We ran MACE-MPA-0 (machine-learned potential) on tetragonal MgZr4N5 [I4/m, tetragonal] and found that its isotropic shear modulus μ (Hill approximation) is 131.7 GPa, its E_Hill is 328.2 GPa, its elastic tensor component C11 is 399.0 GPa, its elastic tensor component C12 is 126.7 GPa, its elastic tensor component C13 is 118.6 GPa and its elastic tensor component C33 is 409.5 GPa.

We ran MS2 on rhombohedral Ca2Pt3Sb [R-3m, rhombohedral] and found that its average DOS within approximately ±0.4 eV of the Fermi level is 0.431 states/eV per atom.

When V_Au⁰ in tetragonal Pt4AuCu [P4/mmm, tetragonal] (simulation box of 24 atoms) is calculated with HSE, the average DOS within approximately ±0.4 eV of the Fermi level is 0.797 states/eV per atom.

When Ru_Cu in chalcopyrite CuGaTe2 (on 1 of 10 sublattice sites) is calculated with HSE, the calculated width of the largest electronic gap close to EF is 1.155 eV, the calculated HOMO-LUMO gap is 1.155 eV, the total spin moment per cell is 3 Bohr magnetons and the largest local magnetic moment (spin contribution) is 2.050 Bohr magnetons. When undoped CuGaTe2 (chalcopyrite, I-42d) is measured, the band gap is 1.24 eV (direct).

When a film with its surfaces parallel to the (10-10) planes of FePt2 (thickness of about 15 Å, with substitution of the outermost Fe by Mn) is calculated with r²SCAN, the magnetization M is 1.42 μB per atom.

We ran PET-OMat-S (machine-learned potential) on tetragonal Zr4FeCu3 [P4/mmm, tetragonal] (remark: without LO-TO splitting) and found that its top zone-centre optical mode is 206 cm⁻¹.

We ran HSE on rhombohedral Cs4ZnAs2 [R-3m, rhombohedral] and found that its formation enthalpy is -0.50 eV per atom.

When a (11-20) slab of rhombohedral CaIrGaAl [R3m, rhombohedral] (12.8 Å thin film) is calculated with HSE, the average DOS within approximately ±0.2 eV of the Fermi level is 0.334 states/eV per atom.